First-principles data

Task: estimate the HSE06 result for a defect pair of Mg at the Hf position and Ti at the Hf position in orthorhombic hafnium dioxide [#29] (spin-1/2 center with charge -1 and roughly C1 symmetry) (remark: this charge is never the stable one; the electron may be partly the host's own).
Answer: net spin on all the Hf atoms -0.03 electrons, net spin on all the Mg atoms -0.01 electrons, net spin on all the O atoms 1.03 electrons and net spin on all the Ti atoms 0.00 electrons